Within a mean-field microkinetic model on RPBE//rev-vdW-DF2 (worse than guessing on published processes), thermal atomic layer deposition of CoSi on the Co/Si-terminated (100) surface of CoSi by sequential exposure to Co(acac)2, Si₂Cl₆ and H₂ (doses: 10 Pa for 2 s then 100 Pa for 10 s then 100 Pa for 10 s, with 5 s purges, acac: acetylacetonate) (remark: this model missed its lab check; growth from the precursor alone may be false; the model has no sink for the precursor's carbon, so any that stays limits growth; some by-products' volatility is assumed; no growth of CoSi; that may be false, as this functional puts deposition too far uphill) is found to have a net Co deposition per ALD cycle at 400 °C of 0.00 atoms/nm² and a net Si deposition per ALD cycle at 400 °C of 0.00 atoms/nm².
thermal-mode ALD of CoSi₂, step 1 CoCl₂, step 2 SiH₄, on the Si-terminated CoSi₂(111) growth surface (doses: 10 Pa for 2 s then 100 Pa for 10 s, with 5 s purges) was studied in a mean-field microkinetic model on r2SCAN+rVV10//rev-vdW-DF2 (worse than guessing on published processes) (remark: this model missed its lab check; growth from the precursor alone may be false; some by-products' volatility is assumed; saturation is unsure, as dense layers rebuild the surface; self-limited growth; the amount may depend on the film's assumed reach), where its net Co deposition per ALD cycle at 200 °C equals 13 atoms/nm² and its net Si deposition per ALD cycle at 200 °C equals 26 atoms/nm².
thermal ALD of Co on Co(0001) from CoCl2, then HCHO (doses: 10 Pa for 2 s then 100 Pa for 10 s, with 5 s purges) was studied in a mean-field microkinetic model on r2SCAN+rVV10//rev-vdW-DF2 (worse than guessing on published processes) (remark: this model missed its lab check; growth may be false or begin too cold, as the functionals may put it too far downhill; saturation is unsure, as dense layers rebuild the surface; no growth of Co; that may be false, as this functional puts deposition too far uphill), where its net Co deposition per ALD cycle at 300 °C equals 0.00 atoms/nm².